First-principles data

Formula & Space group & System & Theory & Remark & Result \\
\hline
LiSr2Fe2N3 & C2/c & neutral V_Sr, 32 atoms per supercell, pure elements as reference & MS-PBEl & doubtful: it includes the strain energy of another functional's geometry & E_form 2.55 eV \\
(010)-oriented CaMg2Ir surface & Cmcm & slab thickness = 10.2 Å & PBEsol & doubtful & N(E) within ~0.2 eV of EF 0.492 states/eV per atom \\
Cu2ZnSnSe4 & I-42m & Pt substituting for Sn, 1 in 4 & r2SCAN & - & lattice parameter a 5.696 angstrom; c 11.18 angstrom; avg. dopant–NN distance (4 neighbors) 2.443 angstrom; lattice volume change on a per-atom basis -1.896 % \\
(101)-oriented Ba2Cu3BiO6 surface & P4/mmm & slab thickness = 3.7 Å & PBEsol & - & N(E) within ~0.2 eV of EF 1.243 states/eV per atom \\
Ta7W & P-4m2 & - & r2SCAN & - & volume per atom 18.2 Å^3/atom \\
(11-20)-oriented MgIr2Zn6 surface & R-3m & slab thickness = 3.6 Å & PBEsol & - & surface energy σ 1.32 J m-2 \\
B4PAsSb2 & R3m & - & HSE06 & doubtful: it includes the strain energy of another functional's geometry & formation energy 0.12 eV/atom \\
CdZn2S3 & R3m & Hg_Zn (site 1 of 2), sublattice concentration 1/8 & r2SCAN & - & theoretical maximum gap around the Fermi energy 1.779 eV; theoretical energy gap between occupied and unoccupied states 1.779 eV \\
(110)-oriented Sc4Zr5 surface & I4/mmm & slab thickness = 13.5 Å & PBEsol & - & work function 3.34 eV \\
AgIn3P2Se2 & P-4m2 & Pb substituting for In (next to 4 P), 1 in 12 & MACE-MPA-0+D3(BJ) (machine-learned potential) & - & substitution energy E_sub 1.33 eV \\
In4N3As & P3m1 & neutral V_N (site 2 of 3), 32 atoms per supercell, pure elements as reference & PBEsol & - & E_form 1.25 eV \\
BaCaSn & Pnma & - & PBEsol+D3(BJ) & doubtful: it includes the strain energy of another functional's geometry & formation energy -0.81 eV/atom \\
HfPdAgIn & F-43m & - & LDA & - & N(E) within ~0.2 eV of EF 0.396 states/eV per atom; average electron speed at the Fermi level 5.395 10⁵ m/s \\
BaMgAgGe2 & I-4m2 & - & r2SCAN & - & volume per atom 23.6 Å^3/atom \\
(010)-oriented Ni3Cu surface & C2/m & slab thickness = 7.4 Å & PBEsol & - & N(E) within ~0.2 eV of EF 1.421 states/eV per atom; spin polarization near the Fermi level -77.59 %; maximum spin magnetic moment on a single atom 0.705 μB \\
Sc3ZnO & Pm-3m & neutral O vacancy, 40-atom cell, from the pure elements & PBEsol & - & E_form 7.19 eV \\